Computed values

Within r2SCAN+U, triclinic Mn₃Cr₃W₂O₁₆ (space group P1) is found to have a heat of formation of -2.06 eV per atom.
Within r2SCAN+rVV10, monoclinic Tc(SO₄)₂ (space group C2/c) is found to have a heat of formation of -1.35 eV per atom.
tetragonal Li₂LaPuO₂Se₂ (space group P4mm) was studied in DFT (r2SCAN), where its heat of formation equals -2.55 eV per atom.
monoclinic RbRaNbS₄ (space group P2₁/m) was studied in r2SCAN+rVV10, where its heat of formation equals -1.65 eV per atom.
Within DFT (r2SCAN), tetragonal Tb₉Sb₅O₅ (space group P4/n) is found to have a heat of formation of -2.47 eV per atom.
tetragonal Rh₄Zn₂GaGe (space group P4/mmm) was studied in DFT (r2SCAN), where its heat of formation equals -0.63 eV per atom.
Within r2SCAN+U+rVV10, Ni5(TeO3)4Br2 (space group C2/c) is found to have a heat of formation of -1.14 eV per atom.
Within r2SCAN+rVV10, BaLaAu2Sb2 (space group P63/mmc) is found to have a heat of formation of -1.08 eV per atom.
Within r2SCAN+U, monoclinic LiCrW₂O₈ (space group C2/c) is found to have a heat of formation of -2.31 eV per atom.
Within DFT (r2SCAN), tetragonal Sc₅Cu₂Sb (space group I4/mcm) is found to have a heat of formation of -0.47 eV per atom.
Within r2SCAN+rVV10, rhombohedral Bi₇Sb₃ (space group R3m) is found to have a heat of formation of 0.00 eV per atom.
Within r2SCAN+rVV10, rhombohedral SrSn₂Sb₂ (space group R3̄m) is found to have a heat of formation of -0.51 eV per atom.
orthorhombic LaGeSb (space group Cmcm) was studied in r2SCAN+rVV10, where its heat of formation equals -0.95 eV per atom.
Rh2BiSb (space group P21/c) was studied in DFT (r2SCAN), where its heat of formation equals -0.36 eV per atom.
tetragonal Rb₂NbSBr₅ (space group I4mm) was studied in r2SCAN+rVV10, where its heat of formation equals -1.50 eV per atom.
orthorhombic La₂Pt₃Ga₂ (space group Cmcm) was studied in DFT (r2SCAN), where its heat of formation equals -1.14 eV per atom.
Within r2SCAN+U, rhombohedral Rb₂Cu₃PdF₁₂ (space group R3̄m) is found to have a heat of formation of -2.10 eV per atom.
trigonal NiRh₂Pd₂ (space group P3̄m1) was studied in DFT (r2SCAN), where its heat of formation equals 0.07 eV per atom.
Within r2SCAN+U, tetragonal RaSm₂Mn₂O₇ (space group I4/mmm) is found to have a heat of formation of -2.95 eV per atom.
Within DFT (r2SCAN), hexagonal Ta₄C₂PS (space group P6̄m2) is found to have a heat of formation of -0.82 eV per atom.
Within DFT (r2SCAN), Ni4GaGe3 (space group Cm) is found to have a heat of formation of -0.27 eV per atom.
Within r2SCAN+rVV10, triclinic C₁₁H₆ClMnO₄S (space group P1̄) is found to have a heat of formation of -0.34 eV per atom.
Within DFT (r2SCAN), tetragonal MgZrMoO₆ (space group P4₂nm) is found to have a heat of formation of -2.80 eV per atom.
Within DFT (r2SCAN), tetragonal CaNi₂Sn₂ (space group P4/nmm) is found to have a heat of formation of -0.40 eV per atom.
Within r2SCAN+rVV10, monoclinic Bi₂CrSe₄ (space group C2/m) is found to have a heat of formation of -0.50 eV per atom.
trigonal NaPbYBr₆ (space group P3̄1c) was studied in r2SCAN+rVV10, where its heat of formation equals -1.68 eV per atom.
Within r2SCAN+rVV10, monoclinic BiSb₃Te₃S₃ (space group Cm) is found to have a heat of formation of -0.23 eV per atom.
Within DFT (r2SCAN), orthorhombic La₂Ni₈Sb (space group Amm2) is found to have a heat of formation of -0.28 eV per atom.
orthorhombic MnAmSe₃ (space group Cmcm) was studied in DFT (r2SCAN), where its heat of formation equals -1.28 eV per atom.
Within DFT (r2SCAN), orthorhombic La₆Ag₂Al (space group Immm) is found to have a heat of formation of -0.18 eV per atom.
Within DFT (r2SCAN), rhombohedral LaY₃(BO₃)₄ (space group R32) is found to have a heat of formation of -3.32 eV per atom.
Na2Te2O7 (space group Imma) was studied in DFT (r2SCAN), where its heat of formation equals -1.38 eV per atom.